CoAuIn (P3m1) / PBEsol+SOC / magnetic moment per atom 0.31 Bohr magnetons per atom
CrPd3Au (C2/c), (001) slab, 6.8 Å slab / HSE (remark: not the ground state) / magnetic moment per atom 0.82 Bohr magnetons per atom